[HSE] SrMgAg2 in R-3m: computed bandgap = 0.00 eV